Computed values

Within SevenNet-0+D3(BJ) (machine-learned potential), Li$_2$H$_4$O$_2$BrI (space group Pmm2) (under uniaxial strain of -1% in the [001] direction) is found to have an energy relative to the unstrained cell of 0.134 meV/atom and a uniaxial stress, positive in tension of -0.316 GPa.

Si7C (space group Pmm2) (-2.4% uniaxial strain along [100]) was studied in vdW-DF2, where its energy relative to the unstrained cell equals 5.968 meV/atom and its uniaxial stress, positive in tension equals -4.270 GPa.

Within GGA-PBEsol, Al$_2$BP$_2$As (space group I$\bar{4}$m2) (biaxial ε$_∥$ = -1.6%, (001) plane) is found to have an energy relative to the unstrained cell of 4.843 meV/atom and a mean in-plane stress, positive in tension of -2.752 GPa.

MgZnSe2 (space group P3m1) (-1% uniaxial strain along [0001]) was studied in WC, where its energy relative to the unstrained cell equals 0.496 meV/atom and its uniaxial stress, positive in tension equals -0.671 GPa.